Simulation summary

Q: What does HSE06 give for LaY3Ru4Pb4Si4 (Cm)?
A: The E_f is -0.76 eV/atom.

Q: What does r²SCAN+D3(BJ)-ATM give for Rh4InSe8 (F-43m)?
A: The E_f is -0.52 eV/atom.

Q: What does r²SCAN give for Hf5W (Cmmm)?
A: The E_f is 0.09 eV/atom.

Task: estimate the LDA result for BeHg3Te2S2 (Amm2).
Answer: E_f -0.20 eV/atom

Task: estimate the LDA result for ilmenite-type ZnGeO3 (R-3) (remark: doubtful: it includes the strain energy of another functional's geometry).
Answer: E_f -1.93 eV/atom

Task: estimate the r²SCAN result for Mo2Ru4CuAl (R-3m).
Answer: E_f -0.18 eV/atom

Task: estimate the PBEsol result for Pd3NiS4 (P42/m).
Answer: E_f -0.45 eV/atom

Q: What does r²SCAN+rVV10 give for NaNiO2 (Pmmn) (remark: doubtful: a missing or small moment may come from starting with too little spin, or none)?
A: The E_f is -1.38 eV/atom.

Task: estimate the PET-OMat-S (machine-learned potential) result for La5Sn2Ge (Pbam).
Answer: E_f -0.72 eV/atom

Task: estimate the PBEsol result for Mg6Pd2Zn (P-3m1).
Answer: E_f -0.34 eV/atom

When La2W2O9 (P-1) is measured, the formation enthalpy is -3707 kJ/mol.
Q: What does rev-vdW-DF2 give for triclinic La2W2O9 (remark: doubtful: it includes the strain energy of another functional's geometry)?
A: The E_f is -2.97 eV/atom.

Task: estimate the HSE06 result for ordered Pd3Te0.25Se0.25S0.5 (Imm2).
Answer: E_f -0.36 eV/atom